compound, symmetry, system, method, result
Mo, Im-3m, -0.75% biaxial strain in the (111) plane, PBEsol+DMFT, largest long-lived d-shell local moment in the paramagnetic state 0.000 Bohr magnetons; largest unscreened (instantaneous) d-shell local moment 1.748 Bohr magnetons; quasi-particle mass in units of the bare band mass 1.100
TaMnAu6, C2/m, -, HSEsol, calculated bandgap 0.00 eV
Hg3Zn2Se2Te3, Imm2, -, PET-OMat-S (machine-learned potential), lowest ω_opt(Γ) (< 0 if imaginary) 16.58 cm^-1
CaRhCoP₂, I-4m2, -, PET-OMat-S (machine-learned potential), volume 15.1 Å^3/atom